1. non-crystalline InGaZnO₄, O atom (bonded to 2 In and 1 Zn at 1.89 to 2.19 Å), undefected host, quenched structure no. 6: LAK on r2SCAN geometries (remark: such values missed their lab check; a learned potential made the glass) quadrupole coupling C_Q of ¹⁷O 5.37 MHz